First-principles data

Compound; Space group; Case; Theory; Remark; Result
In2MoO10Te2; P2_1/c; tin-on-indium substitution (SnIn), 4e (0.18, 0.74, 0.13); r2SCAN+rVV10 with HSE06 band edges; -; "unpaired electrons (charge +1) 0.00; unpaired electrons (charge 0) 1; unpaired electrons (charge -1) 0.00"
CdMgTe2; P-4m2; lithium-on-magnesium substitution (LiMg); r2SCAN+rVV10 with HSE06 band edges; further charges may be stable; "unpaired electrons (charge 0) 1; unpaired electrons (charge -1) 0.00"
Cu2HfTe2Se; C2/m; Hf vacancy; r2SCAN with HSE06 band edges; further charges may be stable; "unpaired electrons (charge 0) 0.00; unpaired electrons (charge -2) 2; unpaired electrons (charge -3) 1"
Ca3O4Sr; Pm-3m; iron-on-calcium substitution (FeCa); r2SCAN with HSE06 band edges; -; "unpaired electrons (charge +2) 4; unpaired electrons (charge +1) 5; unpaired electrons (charge 0) 4; unpaired electrons (charge -1) 3"
α-pentalithium aluminate; -; aluminum on the lithium site (AlLi), Wyckoff 8c, x = 0.1, y = 0.14, z = 0.13; r2SCAN with HSE06 band edges; further charges may be stable; "unpaired electrons (charge +2) 0.00; unpaired electrons (charge +1) 1; unpaired electrons (charge 0) 0.00"
titanium dioxide(B); -; lithium interstitial defect (Li_i); r2SCAN with HSE06 band edges; further charges may be stable; "unpaired electrons (charge +1) 0.00; unpaired electrons (charge 0) 1"
β-hafnium molybdate; C2/c; nitrogen-on-oxygen substitution (NO), 8f (0.13, 0.46, 0.66); r2SCAN with HSE06 band edges; -; "unpaired electrons (charge +3) 0.00; unpaired electrons (charge +2) 1; unpaired electrons (charge +1) 0.00; unpaired electrons (charge -1) 0.00"
ilmenite-type CuVO3; R-3; Mo on V's site; r2SCAN with HSE06 band edges; -; "unpaired electrons (charge +1) 0.00; unpaired electrons (charge 0) 1; unpaired electrons (charge -1) 0.00"
Ag2InO4Sc; P-3m1; silver on the indium site (AgIn); r2SCAN with HSE06 band edges; further charges may be stable; "unpaired electrons (charge +1) 1; unpaired electrons (charge 0) 2; unpaired electrons (charge -1) 1"
Cd4TeSe3; P-43m; Co on Cd's site; r2SCAN+rVV10 with HSE06 band edges; -; unpaired electrons (charge 0) 3
Cu2O4Sr; I4_1/a; chlorine-on-oxygen substitution (ClO); r2SCAN with HSE06 band edges; -; "unpaired electrons (charge +1) 0.00; unpaired electrons (charge 0) 1"
C6H6NNaO3S; P2_1/c; fluorine-on-oxygen substitution (FO), 4e (0.09, 0.24, 0.46); r2SCAN+rVV10 with HSE06 band edges; -; "unpaired electrons (charge +1) 0.00; unpaired electrons (charge 0) 1; unpaired electrons (charge -1) 0.00"
MgSe4Y2; Fd-3m; lithium-on-magnesium substitution (LiMg); r2SCAN+rVV10 with HSE06 band edges; further charges may be stable; "unpaired electrons (charge 0) 1; unpaired electrons (charge -1) 0.00"
AgInMg2Se4; I-42m; fluorine-on-selenium substitution (FSe); r2SCAN+rVV10 with HSE06 band edges; -; "unpaired electrons (charge +1) 0.00; unpaired electrons (charge 0) 1; unpaired electrons (charge -1) 0.00"
SrY2Si3O10; P-1; Sr vacancy; r2SCAN with HSE06 band edges; -; "unpaired electrons (charge +2) 0.00; unpaired electrons (charge +1) 1; unpaired electrons (charge 0) 0.00; unpaired electrons (charge -1) 1; unpaired electrons (charge -2) 0.00"
La3AlO6; Cmc21; Zr on La's site, site 8b at 0.19 0.39 0.04; r2SCAN with HSE06 band edges; -; "unpaired electrons (charge +1) 0.00; unpaired electrons (charge 0) 1; unpaired electrons (charge -1) 0.00"
yttrium cobaltite; Pnma; fluorine-on-oxygen substitution (FO), Wyckoff position 8d at (0.2, 0.55, 0.69); r2SCAN with HSE06 band edges; -; "unpaired electrons (charge +1) 0.00; unpaired electrons (charge 0) 1"
GaLaO5Sr2; Fmmm; gallium on the lanthanum site (GaLa); r2SCAN with HSE06 band edges; -; "unpaired electrons (charge +2) 0.00; unpaired electrons (charge +1) 1; unpaired electrons (charge 0) 0.00; unpaired electrons (charge -2) 0.00"
Ag2W2O7; P-1; Ag vacancy, site 2i at 0.22 0.83 0.54; r2SCAN with HSE06 band edges; further charges may be stable; "unpaired electrons (charge 0) 1; unpaired electrons (charge -1) 0.00"
LaCuSe2; P21/c; Zr on La's site; r2SCAN with HSE06 band edges; further charges may be stable; "unpaired electrons (charge +1) 0.00; unpaired electrons (charge 0) 1"
chalcopyrite silver indium telluride; -; vacancy on the indium sublattice (VIn); r2SCAN+rVV10 with HSE06 band edges; further charges may be stable; "unpaired electrons (charge 0) 1; unpaired electrons (charge -1) 0.00; unpaired electrons (charge -3) 0.00"
CdK2O6Se2; R-3m; potassium on the cadmium site (KCd); r2SCAN with HSE06 band edges; further charges may be stable; "unpaired electrons (charge 0) 1; unpaired electrons (charge -1) 0.00"
yttrium oxyfluoride; P2_1/c; vacancy on the oxygen sublattice (VO); r2SCAN with HSE06 band edges; further charges may be stable; "unpaired electrons (charge +2) 0.00; unpaired electrons (charge +1) 1; unpaired electrons (charge 0) 0.00; unpaired electrons (charge -1) 1; unpaired electrons (charge -2) 0.00"
3R-copper gallium oxide; -; nitrogen-on-oxygen substitution (NO); r2SCAN with HSE06 band edges; -; "unpaired electrons (charge 0) 1; unpaired electrons (charge -1) 0.00"
AsCdCsSe3; P2_1/c; cadmium on the cesium site (CdCs); r2SCAN+rVV10 with HSE06 band edges; -; "unpaired electrons (charge +1) 0.00; unpaired electrons (charge 0) 1; unpaired electrons (charge -1) 0.00"
SrCuTeF; P4/nmm; Te vacancy; r2SCAN with HSE06 band edges; further charges may be stable; "unpaired electrons (charge +2) 0.00; unpaired electrons (charge 0) 0.00; unpaired electrons (charge -1) 1; unpaired electrons (charge -2) 0.00"
calcium selenogallate; I422; gallium self-interstitial (Ga_i); r2SCAN+rVV10 with HSE06 band edges; -; "unpaired electrons (charge +3) 0.00; unpaired electrons (charge +2) 1; unpaired electrons (charge +1) 0.00"
F6GaK2Li; Fm-3m; fluorine self-interstitial (F_i); r2SCAN with HSE06 band edges; -; "unpaired electrons (charge +1) 0.00; unpaired electrons (charge 0) 1; unpaired electrons (charge -1) 0.00"
Mg6O8Ti; Fm-3m; magnesium self-interstitial (Mg_i); r2SCAN with HSE06 band edges; further charges may be stable; "unpaired electrons (charge +2) 0.00; unpaired electrons (charge +1) 1"
cesium nitrite; P3_121; sodium-on-cesium substitution (NaCs); r2SCAN with HSE06 band edges; -; "unpaired electrons (charge +1) 1; unpaired electrons (charge 0) 0.00"
magnesium orthotellurate; R3; chlorine-on-oxygen substitution (ClO), site multiplicity 9, Wyckoff letter b, coordinates 0.05, 0.37, 0.28; r2SCAN with HSE06 band edges; -; "unpaired electrons (charge +1) 0.00; unpaired electrons (charge 0) 1; unpaired electrons (charge -1) 0.00"
BrO4Y3; Cmcm; vacancy on the oxygen sublattice (VO), Wyckoff 4c, x = 0, y = 0.57, z = 0.25; r2SCAN with HSE06 band edges; -; "unpaired electrons (charge +2) 0.00; unpaired electrons (charge +1) 1; unpaired electrons (charge 0) 0.00; unpaired electrons (charge -1) 1"